Simulation summary

| formula | space group | case | functional | remark | result |
|---|---|---|---|---|---|
| monoclinic B2Er2Na2O7 | P2_1/c | for T = 300 K | r2SCAN meta-GGA | - | frequency at 50% cumulative lattice thermal conductivity 45 cm^-1; frequency at 90% cumulative lattice thermal conductivity 175 cm^-1 |
| monoclinic C2H4N8O2Zn | C2/c | - | r2SCAN+rVV10 and r2SCAN | - | electron Fröhlich coupling constant 6.31; mean longitudinal optical phonon energy 43 meV |
| Sr2DySbO6 | P21/c | - | r2SCAN meta-GGA | - | one-dimensional rms displacement of Sr atoms at 0 K 0.041 Å; one-dimensional rms displacement of Dy atoms at 0 K 0.029 Å; one-dimensional rms displacement of Sb atoms at 0 K 0.028 Å; one-dimensional rms displacement of O atoms at 0 K 0.059 Å |
| rhombohedral GeP2S6 | R3 | holes | r2SCAN+SOC | The undoped crystal's own electrons and holes change the coefficient by 10 μV/K or more up to 10¹⁸ per cm³ at 900 K, and the second set's often at heavier doping and lower temperature too. Those values hang on the gap, and on giving electrons and holes the same relaxation time. r2SCAN usually makes a gap too narrow. HSE06 gives these bands a gap of 1.79 eV | thermopower at 300 K for a doping level of 1e+18 cm⁻³ 733 μV K⁻¹; thermopower at 300 K for a doping level of 1e+19 cm⁻³ 535 μV K⁻¹; thermopower at 300 K for a doping level of 1e+20 cm⁻³ 338 μV K⁻¹; thermopower at 300 K for a doping level of 1e+21 cm⁻³ 149 μV K⁻¹ |
| tetragonal CdMg30O32Zn | P4/mmm | - | r2SCAN meta-GGA | - | phonon cutoff frequency 713 cm^-1; frequency of the uppermost LO branch as q → 0 713 cm^-1; phonon band center 388 cm^-1; TD derived from the average phonon frequency 745 K; largest phonon band gap 7 cm^-1; zero-point energy (ZPE) 72.2 meV atom⁻¹ |
| monoclinic O3PY3 | C2/m | - | r2SCAN meta-GGA | without LO-TO splitting | highest optical phonon frequency at Γ 580 cm^-1 |
| monoclinic S3SeSn2 | Cm | - | r2SCAN+SOC | The undoped crystal's own electrons and holes change the coefficient by 10 μV/K or more up to 10¹⁸ per cm³ at 900 K, and the second set's often at heavier doping and lower temperature too. Those values hang on the gap, and on giving electrons and holes the same relaxation time. r2SCAN usually makes a gap too narrow. HSE06 gives these bands a gap of 1.79 eV | thermopower S (undoped, best-conducting direction, 900 K) -310 μV K⁻¹; intrinsic Seebeck coefficient along the second most conductive axis at 900 K -749 μV K⁻¹; Seebeck coefficient S of the undoped material at 900 K along the principal axis of lowest conductivity -190 μV K⁻¹ |
| YbBi2O4Cl | P4/mmm | at 600 K | r2SCAN meta-GGA | - | median heat-carrier speed in the least thermally conductive direction 1.4 km/s; median phonon scattering time for heat-carrying modes in the direction of poorest heat conduction 15 ps |
| monoclinic Mn4O15Sr7 | P2_1/c | for T = 600 K | r2SCAN+U | - | intragrain lattice thermal conductivity along a for a grain size of 100 nm 1.1 W/m·K; κL along b in a single 100 nm grain 1.2 W/m·K; phonon thermal conductivity in the c direction inside one 100 nm grain 1.3 W/m·K |
| K3PS4 | Pnma | - | r2SCAN+rVV10 and r2SCAN | - | ν of the strongest IR band 545 cm^-1; IIR of the strongest band 495 km/mol; total IR intensity 2001 km/mol; ωLO,max 577 cm^-1 |
| hexagonal Ca5Ir3O12 | P-62m | for T = 600 K | r2SCAN meta-GGA | - | median phonon mean free path for heat conduction 11 nm; median vg (heat carriers) 3.1 km/s; median heat-carrier lifetime 3.5 ps |
| hexagonal AsBeNa | P6_3/mmc | for T = 600 K | r2SCAN meta-GGA | - | lattice thermal conductivity κL 4.1 W/m·K; isotopically pure κph 4.1 W/m·K; lattice contribution to the thermal conductivity with 100 nm grains 3.3 W/m·K; lattice contribution to the thermal diffusivity 1.9 mm²/s; CV per unit volume 2.12 MJ/(m³ K); anharmonic phonon line width in % of frequency (heat-capacity-weighted average) 3.4 |